Crystal	Case	Theory	Remark	Result
low-density amorphous InGaZnO4 (4.75 g/cm³)	In atom (neighbours O at 2.07, 2.09, 2.12, 2.17 and 2.28 Å; nearest metal Zn at 3.08 Å; 7.76 Å from the defect) at an O vacancy (charge +1; the missing O was bonded to 2 In, 1 Ga and 1 Zn; nearest metals Ga at 1.9 Å, Zn at 2.4 Å, In at 2.7 Å, In at 2.8 Å and Zn at 3.4 Å)	DFT (r2SCAN)	a learned potential made the glass; this form is never the stable one in HSE06	s-like net spin within the atom's PAW radius 0.002 electrons; n_p↑ − n_p↓ within the atomic PAW sphere 0.000 electrons; spin-up minus spin-down d occupation in the atom's PAW sphere 0.000 electrons
amorphous In-Ga-Zn oxide (In:Ga:Zn = 5:1:6)	O atom (neighbours Zn at 1.97 Å (which has 3 O), Zn at 1.99 Å (4 O), Zn at 2.00 Å (4 O), In at 2.33 Å (6 O); 2.31 Å from the defect) at an O vacancy (charge +1; the missing O was bonded to 4 Zn; nearest metals Zn at 1.8 Å, Zn at 1.8 Å, Zn at 1.9 Å, Zn at 2.1 Å and Ga at 3.4 Å)	LAK on r²SCAN geometries	a learned potential made the glass; it may ionize in a larger cell; this form is never the stable one in HSE06	s-like net spin within the atom's PAW radius 0.005 electrons; n_p↑ − n_p↓ within the atomic PAW sphere 0.040 electrons
amorphous gallium-zinc oxide (5:1 Ga:Zn)	Ga atom (neighbours O at 1.81, 1.84 and 1.86 Å; nearest metal Ga at 2.73 Å; 1.86 Å from the defect) with the most spin in its sphere at an O vacancy holding one H (charge 0; as H on metal; the missing O was bonded to 2 Ga and 1 Zn; nearest metals Ga at 1.8 Å, Ga at 2.0 Å, Zn at 2.4 Å, Ga at 3.1 Å and Ga at 3.1 Å)	DFT (r2SCAN)	a learned potential made the glass; this form is never the stable one in HSE06	s-like net spin within the atom's PAW radius 0.051 electrons; n_p↑ − n_p↓ within the atomic PAW sphere 0.090 electrons; spin-up minus spin-down d occupation in the atom's PAW sphere 0.017 electrons
a-In–Ga–Zn–O with cation ratio In:Ga:Zn = 2:1:2	O atom (neighbours Zn at 1.94 Å (which has 4 O), Ga at 2.00 Å (5 O), In at 2.24 Å (5 O), In at 2.26 Å (5 O); 2.63 Å from the defect) at interstitial H (charge 0; as H on metal; nearest metals Zn at 1.7 Å, Zn at 1.8 Å, In at 2.9 Å, In at 3.3 Å and In at 3.5 Å)	DFT (r2SCAN)	a learned potential made the glass; the structure isn't a minimum in HSE06; this form is never the stable one in HSE06	s-like net spin within the atom's PAW radius 0.003 electrons; n_p↑ − n_p↓ within the atomic PAW sphere 0.082 electrons
amorphous In-Ga-Zn oxide (In:Ga:Zn = 2:1:3)	O atom (neighbours Zn at 1.88 Å (which has 4 O), Zn at 1.93 Å (3 O), In at 2.13 Å (6 O); 2.49 Å from the defect) at interstitial H (charge 0; as H on metal; nearest metals Zn at 1.6 Å, Zn at 1.7 Å, Zn at 1.9 Å, Zn at 3.2 Å and Zn at 3.2 Å)	DFT (r2SCAN)	a learned potential made the glass; the structure isn't a minimum in HSE06; this form is never the stable one in HSE06	s-like net spin within the atom's PAW radius 0.003 electrons; n_p↑ − n_p↓ within the atomic PAW sphere 0.085 electrons
amorphous indium-gallium oxide (1:5 In:Ga)	O atom (neighbours Ga at 1.85 Å (which has 3 O), Ga at 1.93 Å (4 O), Ga at 2.04 Å (5 O); 2.67 Å from the defect) at an O vacancy (charge +1; the missing O was bonded to 3 Ga; nearest metals Ga at 1.7 Å, Ga at 1.8 Å, Ga at 2.3 Å, Ga at 2.7 Å and Ga at 3.4 Å)	HSE06 on r²SCAN geometries	a learned potential made the glass; the structure isn't a minimum in HSE06; this form is never the stable one in HSE06	s-like net spin within the atom's PAW radius 0.007 electrons; n_p↑ − n_p↓ within the atomic PAW sphere 0.074 electrons
a-In–Ga–Zn–O with cation ratio In:Ga:Zn = 1:4:1	In atom (neighbours O at 2.00, 2.03, 2.08, 2.36 and 2.45 Å; nearest metal Ga at 3.01 Å; 4.17 Å from the defect) at interstitial H (charge 0; as H on metal; nearest metals Zn at 1.7 Å, Zn at 1.8 Å, Ga at 2.9 Å, Ga at 3.0 Å and In at 3.1 Å)	DFT (r2SCAN)	a learned potential made the glass; the structure isn't a minimum in HSE06; this form is never the stable one in HSE06	s-like net spin within the atom's PAW radius -0.001 electrons; n_p↑ − n_p↓ within the atomic PAW sphere 0.000 electrons; spin-up minus spin-down d occupation in the atom's PAW sphere 0.001 electrons
amorphous gallium-zinc oxide (1:2 Ga:Zn)	H atom (neighbours Ga at 1.69 Å (which has 3 O), Zn at 1.71 Å (3 O); nearest O at 2.73 and 2.81 Å) at an O vacancy holding one H (charge 0; as H on metal; the missing O was bonded to 2 Ga and 1 Zn; nearest metals Zn at 1.6 Å, Ga at 1.8 Å, Zn at 3.0 Å, Ga at 3.0 Å and Zn at 3.4 Å)	HSE06 on r²SCAN geometries	a learned potential made the glass; this form is never the stable one in HSE06	s-like net spin within the atom's PAW radius 0.000 electrons
amorphous gallium-zinc oxide (1:1 Ga:Zn)	O atom (neighbours Ga at 1.85 Å (which has 4 O), Zn at 2.02 Å (4 O), Zn at 2.05 Å (4 O), Zn at 2.15 Å (5 O); 2.3 Å from the defect) at interstitial H (charge 0; as H on metal; nearest metals Zn at 1.8 Å, Zn at 1.9 Å, Ga at 2.5 Å, Ga at 3.2 Å and Zn at 3.5 Å)	LAK on r²SCAN geometries	a learned potential made the glass; the structure isn't a minimum in HSE06; this form is never the stable one in HSE06	s-like net spin within the atom's PAW radius 0.007 electrons; n_p↑ − n_p↓ within the atomic PAW sphere 0.162 electrons
a-In–Ga–Zn–O with cation ratio In:Ga:Zn = 1:2:1	In atom (neighbours O at 2.00, 2.10, 2.16, 2.17 and 2.27 Å; nearest metal Zn at 3.10 Å; 4.78 Å from the defect) at an O vacancy holding one H (charge 0; as H on metal; the missing O was bonded to 1 In and 2 Ga; nearest metals Ga at 1.9 Å, Ga at 1.9 Å, Zn at 3.0 Å, Ga at 3.1 Å and Ga at 3.2 Å)	HSE06 on r²SCAN geometries	a learned potential made the glass; this form is never the stable one in HSE06	s-like net spin within the atom's PAW radius 0.010 electrons; n_p↑ − n_p↓ within the atomic PAW sphere 0.007 electrons; spin-up minus spin-down d occupation in the atom's PAW sphere 0.001 electrons
a-In–Ga–Zn–O with cation ratio In:Ga:Zn = 3:1:1	In atom (neighbours O at 2.07, 2.12 and 2.15 Å; nearest metal Ga at 3.15 Å; 1.52 Å from the defect) with the most spin in its sphere at an O vacancy (charge +1; the missing O was bonded to 2 In and 1 Zn; nearest metals In at 1.5 Å, In at 2.5 Å, Zn at 2.7 Å, Ga at 3.2 Å and In at 3.5 Å)	LAK on r²SCAN geometries	a learned potential made the glass; this form is never the stable one in HSE06	s-like net spin within the atom's PAW radius 0.211 electrons; n_p↑ − n_p↓ within the atomic PAW sphere 0.108 electrons; spin-up minus spin-down d occupation in the atom's PAW sphere -0.012 electrons
amorphous In-Ga-Zn oxide (In:Ga:Zn = 1:3:6)	O atom (neighbours Ga at 1.85 Å (which has 4 O), Zn at 1.89 Å (2 O), Zn at 1.90 Å (4 O); 3.25 Å from the defect) at an O vacancy holding one H (charge 0; as H on metal; the missing O was bonded to 1 Ga and 3 Zn; nearest metals Zn at 1.6 Å, Zn at 1.7 Å, Zn at 1.8 Å, Zn at 3.5 Å and Zn at 3.5 Å)	DFT (r2SCAN)	a learned potential made the glass; this form is never the stable one in HSE06	s-like net spin within the atom's PAW radius 0.006 electrons; n_p↑ − n_p↓ within the atomic PAW sphere 0.042 electrons
a-In–Ga–Zn–O with cation ratio In:Ga:Zn = 1:1:2	In atom (neighbours O at 2.12, 2.12, 2.34 and 2.35 Å; H at 2.42 Å; nearest metal Zn at 2.84 Å; 1.94 Å from the defect) with the most spin in its sphere at an O vacancy holding one H (charge 0; as H on metal; the missing O was bonded to 1 In and 3 Zn; nearest metals Zn at 1.7 Å, In at 1.9 Å, Zn at 2.1 Å, Zn at 2.6 Å and Zn at 3.5 Å)	LAK on r²SCAN geometries	a learned potential made the glass; it may ionize in a larger cell; this form is never the stable one in HSE06	s-like net spin within the atom's PAW radius 0.197 electrons; n_p↑ − n_p↓ within the atomic PAW sphere 0.081 electrons; spin-up minus spin-down d occupation in the atom's PAW sphere -0.004 electrons
amorphous gallium-zinc oxide (1:5 Ga:Zn)	O atom (neighbours Ga at 1.85 Å (which has 4 O), Zn at 1.90 Å (3 O), Zn at 1.98 Å (4 O); 3.45 Å from the defect) at an O vacancy holding one H (charge 0; as H on metal; the missing O was bonded to 4 Zn; nearest metals Zn at 1.9 Å, Zn at 1.9 Å, Zn at 1.9 Å, Zn at 2.7 Å and Zn at 2.9 Å)	LAK on r²SCAN geometries	a learned potential made the glass; it may ionize in a larger cell; this form is never the stable one in HSE06	s-like net spin within the atom's PAW radius 0.007 electrons; n_p↑ − n_p↓ within the atomic PAW sphere 0.065 electrons
amorphous In-Ga-Zn oxide (In:Ga:Zn = 3:1:2)	In atom (neighbours O at 2.19, 2.24, 2.24, 2.33 and 2.64 Å; H at 2.37 Å; nearest metal Ga at 2.86 Å; 2.2 Å from the defect) with the most spin in its sphere at an O vacancy holding one H (charge 0; as H on metal; the missing O was bonded to 2 In, 1 Ga and 1 Zn; nearest metals Zn at 1.9 Å, Ga at 2.0 Å, In at 2.1 Å, In at 2.2 Å and Ga at 3.7 Å)	DFT (r2SCAN)	a learned potential made the glass; it may ionize in a larger cell; this form is never the stable one in HSE06	s-like net spin within the atom's PAW radius 0.184 electrons; n_p↑ − n_p↓ within the atomic PAW sphere 0.063 electrons; spin-up minus spin-down d occupation in the atom's PAW sphere 0.002 electrons
amorphous indium-zinc oxide (1:2 In:Zn)	In atom (neighbours O at 2.05, 2.05, 2.08 and 2.10 Å; nearest metal Zn at 3.06 Å; 2.52 Å from the defect) at an O vacancy (charge +1; the missing O was bonded to 4 In; nearest metals In at 1.9 Å, In at 2.0 Å, In at 2.5 Å, Zn at 2.9 Å and In at 3.0 Å)	LAK on r²SCAN geometries	a learned potential made the glass; it may ionize in a larger cell; this form is never the stable one in HSE06	s-like net spin within the atom's PAW radius 0.000 electrons; n_p↑ − n_p↓ within the atomic PAW sphere -0.003 electrons; spin-up minus spin-down d occupation in the atom's PAW sphere 0.002 electrons